Calculated properties

compound, symmetry, system, theory, remark, result
Ta2O5, Cmmm, "(010) surface, 13.1 Å film", LAK, doubtful: it includes the strain energy of another functional's geometry, surface energy σ 0.80 J/m^2
BP, -, "(110) film, roughly 8 Å in thickness, outermost P sites occupied by N", DFT-LDA, -, electron affinity (EA) 4.85 eV